Simulation summary

[HSE06 hybrid DFT] 4H-SiC, vacancy-vacancy pair (V_Si–V_C), 4H polytype, charge -1, spin 1/2, on the quasi-cubic site of C and the quasi-cubic site of Si, about Cs symmetry, nucleus: Si with 4 C at 1.84 to 1.90 Å, 1.84 Å from the atom with the most spin (remark: the isotropic part lacks core polarization): A_iso(²⁹Si) = 29.4 MHz, ²⁹Si anisotropic hyperfine parameter b (with A∥ = a + 2b) = 0.81 MHz